Computed values

TASK gives an unsaturated bond on a Ge atom bonded to three other Ge atoms, close to the interface of GeO2 on Ge(001) (z = 1.5 Å into Ge, with z = 0 at interface 2) (remark: one site in one model; one charge is only metastable; the same calculation in HSE06 failed its lab check on Si and SiC) a Fermi energy relative to the Ge VBM at which charge states 0 and -1 are equally stable of -0.08 eV.